Simulation summary

clean Mo(110), surface Mo atom (bonded to 10 Mo, and to O of the adsorbate; 0.1 Å above the adsorbate-free surface's top heavy atom; one of 2 alike) beside intact adsorbed tricarbonyl(1,3-cyclohexadiene)ruthenium, coverage = 0.89/nm2 / r²SCAN on r²SCAN+rVV10 geometries / Bader charge on Mo in the ground state: 0.20 e / Bader charge on Mo in the core-hole state, including the charge of the hole: -0.22 e